DFT results

r2SCAN gives an O atom (bonded to 2 Ga and 1 Zn; 1.97 Å from the defect) at interstitial H (charge -1; as a hydroxyl; nearest metals Zn at 2.4 Å, Ga at 2.4 Å, Ga at 2.5 Å, In at 2.7 Å and Zn at 2.7 Å) in melt-quenched amorphous InGaZnO₄ (quench rate 270 K/ps) (remark: such values missed their lab check; a learned potential made the glass; the structure isn't a minimum in HSE06; it may ionize in a larger cell; metals trap two of the electrons, and in HSE06 such forms are almost never as stable as charge +1) a ¹⁷O NMR quadrupolar coupling parameter C_Q of 4.92 MHz and a quadrupole asymmetry parameter η of 0.63.